Calculated properties

With PBE0-D3(BJ)/SMD//B3LYP-D4, we obtain for the aqueous cleavage of the Si-O bond of Si(OH)3-OPO(OH)2 (a cluster model of phosphosilicate glass) by HF with HCl (microsolvated by 3 additional H2O, c(preassociated etchant) = 1 mol/L, associative path) (remark: this method missed its lab check) a Gibbs free energy of the reactant complex relative to the separated reactants at 25 °C of -20.5 kJ/mol, an activation free energy ΔG‡ from the isolated reactants to TS1 at 25 °C (H transfer with formation of the Si-F bond) of 26.4 kJ/mol, a ΔG$_{IM}$ relative to the sum of the isolated reactants (adduct intermediate, T = 25 °C) of -23.3 kJ/mol, a free energy of the second transition state (Si–O bond breaking) relative to the isolated reactants at 25 °C of -5.6 kJ/mol and a ΔG of the product complex vs. separated reactants (25 °C) of -35.6 kJ/mol.
Calculations on the homogeneous gas-phase protolytic reaction between WH$_{2}$(CH$_{3}$)$_{4}$ and H$_{2}$ producing WH$_{3}$(CH$_{3}$)$_{3}$ and CH$_{4}$ with PW6B95-D3(BJ)//ωB97X-D3(BJ) (remark: the same calculation in ωB97M-V missed its lab check on activation energies) yield an activation enthalpy ΔH‡ at 298 K for the singlet pathway from isolated reactants of 52.7 kJ/mol.
Calculations on amorphous MgSiO$_{3}$ with one added Ir atom (charge state -1, averaged over the lowest-energy site in each cell) with DFT (r2SCAN) (remark: a learned potential made the glass) yield a QTAIM charge of Ir of -0.89 e and a total magnetic moment of 0.0 Bohr magnetons.
With DFT (r2SCAN), we obtain for an O atom (bonded to 2 In and 1 Ga; 2.44 Å from the defect) at interstitial H (charge +1; as a hydroxyl; nearest metals In at 2.5 Å, In at 2.6 Å, In at 2.7 Å, Ga at 2.8 Å and Ga at 2.8 Å) in amorphous In-Ga-O with In:Ga = 1:1 (remark: such values missed their lab check; a learned potential made the glass; includes a lasting rearrangement of the glass) a nuclear quadrupole coupling constant C_Q of ¹⁷O of 4.07 MHz and an EFG tensor asymmetry of 0.75.
Calculations on a Zn atom (bonded to 4 O at 1.90 to 2.05 Å) in amorphous oxide with a metal composition of In:Ga:Zn = 1:1:2 (pristine, quenched model 8) with r2SCAN with semicore states (remark: such values missed their lab check; a learned potential made the glass) yield a ⁶⁷Zn quadrupole coupling constant (C_Q) of 23.3 MHz.
With r2SCAN-D4//ωB97X-D3(BJ), we obtain for the abstraction reaction Ta(CH$_{3}$)$_{3}$Cl$_{2}$ + SiCl$_{3}$ → Ta(CH$_{3}$)$_{3}$Cl + SiCl$_{4}$ in the gas phase (remark: the same calculation in ωB97M-V missed its lab check on transition metals' reaction enthalpies; strong spin-orbit coupling is left out) an enthalpy change from reactants to products at 298 K of -13.0 kJ/mol.
With harmonic transition-state theory on r2SCAN+rVV10//rev-vdW-DF2, we obtain for the reaction CHC* → CH* + C* on Ir(111) precovered with 5.8 N per nm² (1.03 nm² cell) (remark: the same calculation in rev-vdW-DF2 missed its lab check on clean surfaces' barriers; the layer rearranges into a higher form than its reference, and a lower one may exist) a log10 of the forward rate constant in s⁻¹ at 200 °C of -1.9, a log10 of the forward rate constant in s⁻¹ at 300 °C of 0.7 and a log10 of the forward rate constant in s⁻¹ at 400 °C of 2.5.
With LAK on r2SCAN geometries, we obtain for an O atom (bonded to 3 Ga at 1.84 to 1.87 Å) in amorphous Ga$_{2}$O$_{3}$ (pristine, quenched model 6) (remark: such values missed their lab check; a learned potential made the glass) a nuclear quadrupole coupling constant C_Q of ¹⁷O of 4.75 MHz.
Calculations on the first transition state in the aqueous oxidation of the Si-Si bond of SiH(OH)-Si on an edge of a ten-atom cage cut from silicon and capped with H, as on a (100) face (a cluster model of silicon) by ClO⁻ (3 further explicit waters, etchant at 1 mol/L, multistep oxidation; at this point: Si-O forms) with B3LYP-D4/C-PCM yield an internuclear distance of the scissile Si–Si bond to the leaving group of 2.356 Å, a magnitude of the imaginary frequency ν‡ of 108 1/cm, a Si···O distance for the bond being formed of 2.307 Å and an entering group–reaction centre–leaving group angle of 80 deg.
Calculations on a C atom (in C9H24N3Ti; bonded to 3 H and N; C-N 1.47 Å; one of 2 alike) of reacted Ti(NEtMe)4 (split into C9H24N3Ti (on Si and Ti) and C3H8N (on Ti)) on bare, unpassivated (001) surface of the C54 polymorph of TiSi$_{2}$ (surface coverage 0.64 nm⁻²) with r2SCAN ΔSCF on r2SCAN+rVV10 geometries (remark: its lab check passed, but had no case like this; the thin slab distorts; the surface is metastable, as it has a lower form; other products may be lower) yield a binding energy of the C 1s photoemission line (zero at the Fermi level, calibrated using one measured line) of 285.45 eV.
With r2SCAN with a full core hole, we obtain for an O atom (of a hydroxyl; neighbours Zn at 1.99 Å (which has 4 O), Zn at 2.00 Å (4 O), Zn at 2.08 Å (4 O); H at 0.977 Å; 0.98 Å from the defect) at interstitial H (charge +1; as a hydroxyl; nearest metals Zn at 2.5 Å, Zn at 2.5 Å, Zn at 2.5 Å, Zn at 2.6 Å and Zn at 2.7 Å) in amorphous In-Zn oxide (In:Zn = 1:5) (1 eV broadening, energy scale calibrated to ZnO's measured peak) (remark: not checked against measurements; a learned potential made the glass) an O K-edge XAS peak cross-section (1st of 4 peaks) of 1.14 Mb, an O K-edge absorption cross section at the 2nd of 4 peaks of 1.18 Mb, an absolute height of the 3rd of 4 oxygen K-edge absorption peaks of 0.51 Mb and a σ$_{peak}$ (O K-edge, peak 4 of 4) of 0.37 Mb.
With DFT (r2SCAN), we obtain for a V_Si-3H complex near the Si$_{2}$N$_{2}$O/Si(001) interface (Si side of interface 1, d = 3.5 Å) (remark: one site in one model; a broken-symmetry spin state; this method missed its lab check) a Si-H bond length, charge state +1 of 1.487 Å, an ω$_{e}$ of the Si-H stretch, charge state +1 of 2153 1/cm, an anharmonic Si-H stretch wavenumber, charge state +1 of 2075 1/cm, a harmonic ω(Si-D) at charge state +1 of 1549 1/cm and a Si-D local vibrational mode (LVM) frequency with anharmonic correction, charge state +1 of 1509 1/cm.
With rev-vdW-DF2, we obtain for the band of the antisymmetric N-C stretch of CH3 bonded to N (3 modes per cell) at the reacting site after the step N-H* + Hf(NMe2)4 → N-Hf(NMe2)3* + HNMe2 on (10$\bar{1}$0) face of beta-Si$_{3}$N$_{4}$ carrying 4.5 NH$_{2}$ sites and 4.5 NH sites per nm² (1.3 nm² supercell) (remark: such values missed their lab check in r2SCAN+rVV10; the product may have lower forms) an intensity-weighted centroid of the harmonic frequencies of 1149 1/cm.
Calculations on a Ga atom (neighbours O at 1.80, 1.83 and 1.85 Å; H at 1.70 Å; nearest metal Ga at 3.03 Å; 1.7 Å from the defect) at an O vacancy holding one H (charge +1; as H on metal; the missing O was bonded to 1 In and 3 Ga; nearest metals Ga at 1.9 Å, Ga at 1.9 Å, Ga at 2.4 Å, In at 2.7 Å and Ga at 3.2 Å) in amorphous In-Ga-O with In:Ga = 1:2 with HSE06 ΔSCF on r2SCAN geometries (remark: not checked against measurements; a learned potential made the glass; without the cell's charged background, about 0.2 eV higher per unit of positive charge) yield a Ga 2p core-level shift (CLS) from the mean Ga binding energy in the pristine film of -0.01 eV.
With DFT (r2SCAN), we obtain for an O atom (bonded to 2 In and 1 Ga; 3.37 Å from the defect) at an O vacancy (charge +2; the missing O was bonded to 2 In and 2 Ga; nearest metals In at 1.8 Å, Ga at 2.1 Å, In at 2.2 Å, Ga at 2.6 Å and Ga at 3.4 Å) in amorphous In-Ga-O with In:Ga = 2:1 (remark: such values missed their lab check; a learned potential made the glass; includes a lasting rearrangement of the glass) a nuclear quadrupole coupling constant C_Q of ¹⁷O of -3.48 MHz and an EFG tensor asymmetry of 0.64.
Calculations on an isolated slab with 6 metal-atom layers built from bulk ferroelectric Pca21 ZrO$_{2}$ in the (100) orientation (polar c axis, 1×2 surface cell (51 Å²), unpassivated, 2 Sm_Zr + 1 V_O per cell, Sm in the subsurface (second) cation layer) with one-shot HSE06 on r2SCAN+rVV10 orbitals and geometries (remark: the same calculation in r2SCAN+rVV10 missed its lab check; the doped film is only metastable with the dopants in the middle; includes a rearrangement of a face with the dopants in the middle) yield an E$_{seg}$, energy with the dopants at the segregated site minus that with them at the film center of -0.129 eV per Sm.